Computed values

MgHfBi, thin (100)-oriented layer, ~11 Å thick ({110} of the parent tetragonal lattice), outermost Mg replaced by Al
functional: DFT (LDA)
electronic density of states near the Fermi level (within about 0.2 eV): 0.478 states/eV per atom

Ti<sub>8</sub>Ta(100) surface [#139], d<sub>slab</sub> = 8.7 Å
functional: DFT-PBEsol
electronic density of states near the Fermi level (within about 0.2 eV): 1.726 states/eV per atom

SrNiSi<sub>3</sub>(100) surface [#107], d<sub>slab</sub> = 8.3 Å
functional: DFT-PBEsol
remark: doubtful
electronic density of states near the Fermi level (within about 0.2 eV): 0.428 states/eV per atom

USb [Pm-3m]
functional: DFT-HSE06
electronic density of states near the Fermi level (within about 0.2 eV): 0.587 states/eV per atom
spin polarisation near the Fermi level: 75.74 %
maximum local spin moment: 2.588 μB
lab value: USb (Fm-3m): ordered moment = 2.73 μB (for U)